| Crystal | System | Theory | Remark | Result |
|---|---|---|---|---|
| bare GaAs(111)A(2×2) slab | reaction GaCl(g) → GaCl* (adsorption of a growth species), 1.66 nm² cell | rev-vdW-DF2//r2SCAN+rVV10 | not checked against measurements | adsorption energy E_ads (negative if bound) 0.51 eV |
| atomic F adsorbate on the Mo(100) slab | 1.3 F atoms/nm², most stable site | rev-vdW-DF2 | this method missed its lab check on pure metals | reaction energy of HF(g) → F* + ½ H2(g), negative if exothermic -1.68 eV |